{"formula": "unsupported (001) nanosheet comprising 12 cationic layers of orthorhombic Pca21-Hf0.5Zr0.5O2", "case": "polar axis c, Hf and Zr in alternate planes, with 1 × (F⁻ added on the positive face and O replaced by F on the negative face) per 26 Å² cell", "xc": "r2SCAN+rVV10", "remark": "not checked against measurements", "interplanar spacing of cation planes 7 and 8, indexed from the surface the polarization points toward [angstrom]": 2.528, "interplanar spacing of cation planes 8 and 9, indexed from the surface the polarization points toward [angstrom]": 2.529, "interplanar spacing of cation planes 9 and 10, indexed from the surface the polarization points toward [angstrom]": 2.526, "interplanar spacing of cation planes 10 and 11, indexed from the surface the polarization points toward [angstrom]": 2.545, "interplanar spacing of cation planes 11 and 12, indexed from the surface the polarization points toward [angstrom]": 2.506}
{"formula": "unsupported (011) nanosheet comprising 8 cationic layers of orthorhombic Pca21-ZrO2", "case": "polar axis c, with 3 H2O taken up on each face and 1 × (H⁺ taken off on the positive face and H⁺ added on the negative face) per 38 Å² cell", "xc": "r2SCAN+rVV10", "remark": "not checked against measurements", "interplanar spacing of cation planes 7 and 8, indexed from the surface the polarization points toward [angstrom]": 1.716}
{"formula": "unsupported (011) nanosheet comprising 8 cationic layers of orthorhombic Pca21-HfO2", "case": "polar axis c, at -1.5% biaxial strain, bare, faces named by its polarization as cut", "xc": "r2SCAN+rVV10", "remark": "not checked against measurements; the film left that phase as it relaxed, and what it became depends on the search", "interplanar spacing of cation planes 7 and 8, indexed from the surface the polarization points toward [angstrom]": 1.176}